breakdown of CH3NC(CH3)NCH already adsorbed on ruthenium (10-11) into CH3CNCH3* and HCN*; harmonic transition-state theory on rev-vdW-DF2 (remark: this method missed its lab check on barriers); log10 of the forward rate constant in s⁻¹ (200 °C): 6.9; log10 of the forward rate constant in s⁻¹ (300 °C): 7.9; log10 of the forward rate constant in s⁻¹ (400 °C): 8.6; log10 of the backward rate constant in s⁻¹ (300 °C, per site at unit coverages): 3.3
reaction Co(tmeda)(C2H5)Cl* + H* → Co(tmeda)Cl* + C2H6* on Al/Co-terminated CoAl(110), tmeda: tetramethylethylenediamine; harmonic transition-state theory on rev-vdW-DF2 (remark: this method missed its lab check on barriers; the program warned about an electronic state); log10 of the forward rate constant in s⁻¹ (200 °C, per site at unit coverages): 0.3; log10 of the forward rate constant in s⁻¹ (300 °C, per site at unit coverages): 2.6; log10 of the forward rate constant in s⁻¹ (400 °C, per site at unit coverages): 4.2; log10 of the backward rate constant in s⁻¹ (300 °C, per site at unit coverages): -4.9
reaction Ir(EtCp)(chd)* → Ir(cyclo[C(CHCH3)CHCHCHCH])(chd)* + H* on Ir(111), chd: 1,3-cyclohexadiene; harmonic transition-state theory on r2SCAN+rVV10//rev-vdW-DF2 (remark: the same calculation in rev-vdW-DF2 missed its lab check on barriers); log10 of the forward rate constant in s⁻¹ (200 °C): 7.9; log10 of the forward rate constant in s⁻¹ (300 °C): 9.0; log10 of the forward rate constant in s⁻¹ (400 °C): 9.8; log10 of the backward rate constant in s⁻¹ (300 °C, per site at unit coverages): -19.7; log10 of the reaction probability per collision from the gas (300 °C): 0.0
loss of one F atom from adsorbed BF2 to the Mo(110) surface, leaving BF* and F*; harmonic transition-state theory on RPBE//rev-vdW-DF2; log10 of the forward rate constant in s⁻¹ (200 °C): 8.4; log10 of the forward rate constant in s⁻¹ (300 °C): 9.1; log10 of the forward rate constant in s⁻¹ (400 °C): 9.6; log10 of the backward rate constant in s⁻¹ (300 °C, per site at unit coverages): 5.5
loss of one H atom from adsorbed CH3NC(CH3)NCH2 to the Rh(111) surface, leaving CH3NC(CH3)NCH* and H*; harmonic transition-state theory on optB88-vdW//rev-vdW-DF2 (remark: the same calculation in rev-vdW-DF2 missed its lab check on barriers); log10 of the forward rate constant in s⁻¹ (200 °C): 6.4; log10 of the forward rate constant in s⁻¹ (300 °C): 7.6; log10 of the forward rate constant in s⁻¹ (400 °C): 8.4; log10 of the backward rate constant in s⁻¹ (300 °C, per site at unit coverages): 7.1; log10 of the reaction probability per collision from the gas (300 °C): 0.0
reaction AlH(acac)* → Al(acac)* + H* on Al/Sc-terminated Al3Sc(111), acac: acetylacetonate; harmonic transition-state theory on optB88-vdW//rev-vdW-DF2 (remark: the same calculation in rev-vdW-DF2 missed its lab check on barriers); log10 of the forward rate constant in s⁻¹ (200 °C): 8.5; log10 of the forward rate constant in s⁻¹ (300 °C): 9.2; log10 of the forward rate constant in s⁻¹ (400 °C): 9.6; log10 of the backward rate constant in s⁻¹ (300 °C, per site at unit coverages): 9.4
reaction TiF4* + SiI3* → TiF3* + SiFI3* on Si-terminated C49-TiSi2(021) (axes a < c < b); harmonic transition-state theory on RPBE//rev-vdW-DF2 (remark: the surface itself rearranges; an adsorbate has partly split; further bonds break past the saddle); log10 of the forward rate constant in s⁻¹ (200 °C, per site at unit coverages): 7.4; log10 of the forward rate constant in s⁻¹ (300 °C, per site at unit coverages): 8.2; log10 of the forward rate constant in s⁻¹ (400 °C, per site at unit coverages): 8.7